First-principles data

YHBrI in P$\bar{6}$m2, Hf replacing Y (Hf$_{\mathrm{Y}}$) (site 2 of 2), substituted fraction x = 1/8
functional: r2SCAN+rVV10
remark: doubtful: it includes the strain energy of another functional's geometry
substitution energy: 3.33 eV

Hf$_3$Se in Cmcm, Sn replacing Hf (Sn$_{\mathrm{Hf}}$) (15-fold site), substituted fraction x = 1/18
functional: HSE06
remark: doubtful
substitution energy: 0.90 eV

CdSnAsSb in Cc, Mg substituting for Cd, 1 in 8
functional: SevenNet-0 (machine-learned potential)
substitution energy: -0.61 eV

Ba$_2$Ag$_3$Al$_4$Sn in C222, In replacing Al (In$_{\mathrm{Al}}$) (site 3 of 3), substituted fraction x = 1/12
functional: PBEsol
substitution energy: -0.18 eV

scheelite-type yttrium vanadate, Pb replacing Y (Pb$_{\mathrm{Y}}$), substituted fraction x = 1/8
functional: HSE06
remark: doubtful: it includes the strain energy of another functional's geometry
substitution energy: 8.85 eV

Ga$_6$N$_2$P$_3$As in P3m1, Te replacing As (Te$_{\mathrm{As}}$), substituted fraction x = 1/4
functional: LDA
remark: doubtful: it includes the strain energy of another functional's geometry
substitution energy: 0.96 eV

Ti$_2$AlC MAX phase in P6$_3$/mmc, Ir replacing Al (Ir$_{\mathrm{Al}}$), substituted fraction x = 1/8
functional: HSE06
substitution energy: 0.64 eV

scheelite-type LuVO4 in I41/a, Gd substituting for Lu, 1 in 4
functional: r²SCAN
substitution energy: 0.05 eV

lithium triniobate in P2$_1$/m, Zn replacing Li (Zn$_{\mathrm{Li}}$), substituted fraction x = 1/4
functional: MS-PBEl
remark: doubtful: it includes the strain energy of another functional's geometry
substitution energy: 2.81 eV

RuAl2 in I4/mmm, As substituting for Ru, 1 in 9
functional: AM05
remark: doubtful: it includes the strain energy of another functional's geometry
substitution energy: 3.64 eV

Ta2Ge in Pnma, Si substituting for Ge, 1 in 8
functional: r2SCAN+SOC
remark: doubtful: it includes the strain energy of another functional's geometry
substitution energy: -0.60 eV

BSi$_2$P in I$\bar{4}$2d, Al replacing B (Al$_{\mathrm{B}}$), substituted fraction x = 1/10
functional: vdW-DF3-opt1
remark: doubtful: it includes the strain energy of another functional's geometry
substitution energy: 1.72 eV

kesterite copper zinc tin selenide, I replacing Se (I$_{\mathrm{Se}}$), substituted fraction x = 1/20
functional: MS0
remark: doubtful: it includes the strain energy of another functional's geometry
substitution energy: 0.80 eV

Hf$_2$PdSi$_2$ in Immm, As replacing Si (As$_{\mathrm{Si}}$), substituted fraction x = 1/16
functional: BEEF-vdW
substitution energy: 0.34 eV

Hf$_5$Ge$_3$ in P6$_3$/mcm, In replacing Hf (In$_{\mathrm{Hf}}$) (8-fold site), substituted fraction x = 1/20
functional: HSE06
substitution energy: 2.22 eV

A15 Nb3Sn in Pm-3n, Pt substituting for Nb, 1 in 24
functional: r²SCAN
substitution energy: -1.15 eV